Calculated properties

At the r2SCAN with HSE06 band edges level, an O-on-Bi substitution (O_Bi) in half-Heusler ScNiBi (remark: further charges may be stable) shows a transition level ε(−3/−2) measured from the VBM of 0.18 eV and a transition level ε(−3/−2) measured down from the CBM of 0.08 eV.

According to r2SCAN with HSE06 band edges, Si on Al's site in Cu2Al2Se3S (space group C2) (remark: further charges may be stable) has a transition level ε(−1/+1) measured from the VBM of 1.91 eV and a transition level ε(−1/+1) measured down from the CBM of 0.56 eV.